formula	symmetry	system	method	electron affinity [eV]
ordered Cd₀.₅Hg₀.₅Te	R3m	(112̄0) facet, 6.9 Å film	HSE	3.74